Simulation summary

When the reaction SiH2Cl2 → SiH2Cl* + Cl* on amorphous Al2O3 with 7.2 OH per nm² (1.11 nm² cell) is calculated with optB88-vdW//r2SCAN+rVV10 (remark: r2SCAN+rVV10 missed its lab check on barriers; one patch of a glass that a learned potential made; other bonds change too; the slab has a lower form), the transition-state energy relative to the separated reactants is -0.56 eV. We ran r2SCAN+rVV10 on the reaction Ru(tmm)(CO)3 → Ru(tmm)(CO)2* + CO* (Ru(tmm)(CO)3 = tricarbonyl(trimethylenemethane)ruthenium) at a full inhibitor layer of acetic acid (bound by AcOH → C2H3O2* + ½ H2; 6.8 per nm²) on bare Co(0001) (1.47 nm² cell) (remark: not checked against measurements; a structure isn't fully relaxed; a surface atom is drawn up, over an unknown barrier; from a constrained structure, not a true saddle; the inhibitors move aside, over an unknown barrier) and found that its transition-state energy relative to the separated reactants is 2.96 eV, its activation energy E_a referenced to the adsorbed state is 3.30 eV and its increase in TS energy caused by the inhibitor, relative to the uninhibited surface, each at its best site is 5.64 eV. We ran optB88-vdW//r2SCAN+rVV10 on the reaction [C4H9S]* + MoF6 → F* + [C4H9S]MoF5 at a full inhibitor layer of butanethiol (bound by BuSH → C4H9S* + ½ H2; 5.6 per nm²), less one molecule per cell, on clean (100) surface of TiN (1.78 nm² periodic slab model) (remark: not checked against measurements; from a constrained structure, not a true saddle; the products lie above the transition state; the reference layer relaxed to a lower form; the top may be a constrained point on the way into the layer) and found that its transition-state energy relative to the separated reactants is -0.96 eV. When the reaction [C2H3O2]* + HfI4 → I* + [C2H3O2]HfI3* at a full inhibitor layer of acetic acid (bound by AcOH → C2H3O2* + ½ H2; 7.6 per nm²), less one molecule per cell, on bare Ru(0001) (1.57 nm² cell) is calculated with optB88-vdW//r2SCAN+rVV10 (remark: not checked against measurements; a higher saddle may lie on the way; the top may be a constrained point on the way into the layer), the transition-state energy relative to the separated reactants is 0.02 eV. When the reaction HfCp(NMe2)3 → C11H22HfN3* + H* (by C-H scission; HfCp(NMe2)3 = (cyclopentadienyl)tris(dimethylamido)hafnium) at a full inhibitor layer of pyridine (bound by pyridine → C5H4N* + ½ H2; 4.7 per nm²), less one molecule per cell, on bare W(110) (1.48 nm² cell) is calculated with r2SCAN+rVV10 (remark: not checked against measurements; the inhibitors move aside, over an unknown barrier), the transition-state energy relative to the separated reactants is 0.24 eV, the activation energy E_a referenced to the adsorbed state is 1.38 eV and the increase in TS energy caused by the inhibitor, relative to the uninhibited surface, each at its best site is 3.45 eV. When the reaction O-H* + Mo(C6H6)2 → O-Mo(C6H6)(C6H6·H)* on amorphous HfO2 with 6.7 OH per nm² (1.19 nm² cell) is calculated with ωB97M-V//r2SCAN+rVV10 (remark: r2SCAN+rVV10 missed its lab check on barriers; a lower path may exist; a structure isn't fully relaxed; one patch of a glass that a learned potential made), the transition-state energy relative to the separated reactants is 0.85 eV. We ran r2SCAN+rVV10 on the reaction O-[C4H12NSi]* + Hf(OiPr)4 → O-Hf(OiPr)3* + [C4H12NSi]OiPr (Hf(OiPr)4 = tetraisopropoxohafnium) at a full inhibitor layer of bis(dimethylamino)dimethylsilane (bound by SiMe2(NMe2)2 + H* → SiC4H12N* + C2H7N; 2.1 per nm²) on a-SiO2 slab with 4.1 surface OH per nm² (1.45 nm² periodic slab model) (remark: not checked against measurements; an unconfirmed saddle; one patch of a glass that a learned potential made; the slab has a lower form) and found that its transition-state energy relative to the separated reactants is 0.58 eV and its activation energy E_a referenced to the adsorbed state is 1.71 eV. We ran r2SCAN+rVV10 on the reaction Hf(NEtMe)4 → Hf(NEtMe)3* + NEtMe* (with further changes of bonds; Hf(NEtMe)4 = tetrakis(ethylmethylamido)hafnium) on bare C54-TiSi2(001) (1.57 nm² cell) (remark: this method missed its lab check on barriers; other bonds change too; the saddle may be that of another motion; the slab has a lower form) and found that its transition-state energy relative to the separated reactants is -2.69 eV. We ran optB88-vdW//r2SCAN+rVV10 on the reaction Mo(CO)6 → Mo(CO)5* + CO* at a full inhibitor layer of acetylacetone (enol) (bound by Hacac → C5H7O2* + ½ H2; 3.3 per nm²) on bare Mo(110) (1.54 nm² cell) (remark: not checked against measurements; from a constrained structure, not a true saddle) and found that its transition-state energy relative to the separated reactants is 0.79 eV, its activation energy E_a referenced to the adsorbed state is 1.36 eV and its increase in TS energy caused by the inhibitor, relative to the uninhibited surface, each at its best site is 5.10 eV. When the reaction Si-O + H2 → Si-H + H-O of one molecule with one Si-O bond in BPSG with an atomic ratio B:P:Si = 3:2:14 (modeled as Si28B6P4O75) (single typical site: bond length 1.62 Å, Si under attack with 4 O neighbors, departing O with 2 Si neighbors and a bond angle of 143°) is calculated with PBE0-D3(BJ) on r2SCAN+rVV10 geometries (remark: barely checked against measurements; the glass is a bond-switching model; probably about 0.2 eV too low, to judge by coupled cluster on molecules; a higher saddle may lie on the way), the energy of the activated complex relative to the free gas and the bare glass is 2.64 eV and the energy barrier relative to the most stable pre-reaction complex at the bond is 2.65 eV. We ran HSE06-D3(BJ)//r2SCAN+rVV10 on the etch step (*Si)2(*SiCl)Si• + COF2(g) → (*Si)2(*SiCl)SiF + COF(g) (the dangling bond taking F from COF2) on silicon (100) surface in the 2×1 reconstruction with one chlorine atom at each end of every dimer (lateral cell size: 1.18 nm²) (remark: this method missed its lab check on barriers; semilocal DFT tends to lower or remove radicals' barriers) and found that its transition-state energy relative to the separated reactants is 1.21 eV and its reverse barrier from the adsorbed products is 1.65 eV. We ran rev-vdW-DF2 on r2SCAN+rVV10 geometries on the reaction Si-CH3 + H2 → Si-H + CH4 of one molecule with one Si-CH3 bond in Si22C22O33H66 model of organosilicate glass (SiCOH) with a methyl-to-silicon ratio of 1 (avg. over 3 typical bond sites) (remark: barely checked against measurements; the glass is a bond-switching model; probably about 0.2 eV too low, to judge by coupled cluster on molecules) and found that its energy of the activated complex relative to the free gas and the bare glass is 3.03 eV and its energy barrier relative to the most stable pre-reaction complex at the bond is 3.06 eV. We ran HSE06-D3(BJ)//r2SCAN+rVV10 on the reaction O-H* + Ru(EtCp)2 → O-Ru(EtCp)* + EtCpH (Ru(EtCp)2 = bis(ethylcyclopentadienyl)ruthenium) at a full inhibitor layer of butanethiol (bound by BuSH + OH* → C4H9S* + H2O; 5.2 per nm²) on a-InGaZnO4 slab with 6.9 surface OH per nm² (1.16 nm² periodic slab model) (remark: not checked against measurements; from a constrained structure, not a true saddle; one patch of a glass that a learned potential made; the slab has a lower form) and found that its transition-state energy relative to the separated reactants is 6.01 eV, its activation energy E_a referenced to the adsorbed state is 6.73 eV and its increase in TS energy caused by the inhibitor, relative to the uninhibited surface, each at its best site is 5.29 eV. We ran rev-vdW-DF2 on r2SCAN+rVV10 geometries on the reaction Si-N + H2 → Si-H + H-N of one molecule with one Si-N bond in Si44N62H26 supercell representing amorphous SiN:H with 20 at% H (one 1.78 Å bond screened for low product energy, nearest neighbours 4 N for the attacked Si and 3 Si for the leaving N, whose remaining bonds lie 124° and 124° from this one) (remark: barely checked against measurements; the glass is a bond-switching model; other bonds change too; probably about 0.2 eV too low, to judge by coupled cluster on molecules) and found that its energy of the activated complex relative to the free gas and the bare glass is 1.35 eV and its energy barrier relative to the most stable pre-reaction complex at the bond is 1.26 eV. When the reaction O-H* + MoOF4 → O-MoOF3* + HF on β-Si3N4(0001) with surface group densities of 6.0 nm⁻² (OH) and 6.0 nm⁻² (NH) (1.50 nm² periodic slab model) is calculated with optB88-vdW//r2SCAN+rVV10 (remark: r2SCAN+rVV10 missed its lab check on barriers; from a constrained structure, not a true saddle; the slab has a lower form), the transition-state energy relative to the separated reactants is -0.03 eV. When the reaction NH3(g) → NH2* + H* (dissociative adsorption; NH2 goes to the Ga atom and H to the N atom) at two bonded surface atoms (bare Ga and bare N) on clean GaN(10-10), with one In atom in the nearest like top site that isn't bonded to the site (1.32 nm² cell) is calculated with RPBE//r2SCAN+rVV10 (remark: r2SCAN+rVV10 missed its lab check on barriers), the transition-state energy relative to the separated reactants is -0.17 eV and the reverse barrier height E_b,rev is 1.77 eV.